Calculated properties

Sr$_3$Ta$_2$TiO$_9$ (P$\bar{3}$m1, No. 164) by DFT (r2SCAN) -> electronic DOS in a window of about ±0.4 eV centered on the Fermi energy 0.230 states/eV per atom
NpSi$_2$ (C2/c, No. 15), biaxially strained by +1.5% in the (001) plane by hybrid DFT (HSE06) -> electronic DOS in a window of about ±0.4 eV centered on the Fermi energy 0.478 states/eV per atom
Ba$_2$CoPtN (P4/mmm, No. 123) by hybrid DFT (HSE06) -> electronic DOS in a window of about ±0.4 eV centered on the Fermi energy 0.083 states/eV per atom, highest spin moment of any atom 1.754 Bohr magnetons
ZrMnPt2 (I-4m2), spins parallel by HLE17 -> electronic DOS in a window of about ±0.4 eV centered on the Fermi energy 0.545 states/eV per atom, spin polarization near the Fermi level -44.62 %, highest spin moment of any atom 4.003 Bohr magnetons
In5GaTe8 (I-4) by DFT (LDA) -> electronic DOS in a window of about ±0.4 eV centered on the Fermi energy 0.312 states/eV per atom
Hf3Nb4N7 (C2/m) by SOGGA -> electronic DOS in a window of about ±0.4 eV centered on the Fermi energy 0.289 states/eV per atom
Pt$_3$SeS$_3$Te$_2$ (P3m1, No. 156), P3m1 ordering, 17% unlike pairs by rev-vdW-DF2 -> electronic DOS in a window of about ±0.4 eV centered on the Fermi energy 0.320 states/eV per atom, energy per atom referenced to the P3m1-ordered phase with 33% unlike pairs 0.704 meV atom⁻¹
Au$_8$In$_3$Sn (R3m, No. 160) by HSE03 -> electronic DOS in a window of about ±0.4 eV centered on the Fermi energy 0.341 states/eV per atom